DFT (LDA) run on monoclinic In₂Te (100) in C2/m, #12, 12.5 Å film finished: density of states within about 0.2 eV of the Fermi energy = 0.244 states/eV per atom
DFT-PBEsol run on monoclinic ordered Sc₂AsSe₀.₅S₀.₅ in P2/m, #10 finished: density of states within about 0.4 eV of the Fermi energy = 0.375 states/eV per atom